DFT results

When Re on Si's site in 4H-SiC (P63mc) (on the hexagonal site of Si, net spin 1 μB at charge 0 and 0 μB at charge -1) is calculated with HSE06 (remark: such energies were too low in their lab check), the vertical photoluminescence energy for electron capture at charge 0 is 0.27 eV, the vertical photoionisation energy for electron release from charge state -1 is 0.74 eV, the vertical emission energy for radiative capture of a hole by the defect in charge state -1 is 2.41 eV and the vertical photoionization energy for hole emission from charge state 0 is 2.87 eV.